Computed values

α-plumbous fluoride, carriers: both | HSE06 with spin-orbit coupling where it matters, averaged at 300 K | ⟨m$_h$*⟩ (HSE06): 1.70 m₀
orthorhombic CaGa$_2$N$_2$ in Pnnm | HSE06 with spin-orbit coupling where it matters, averaged at 300 K, over all directions | ⟨m$_h$*⟩ (HSE06): 0.46 m₀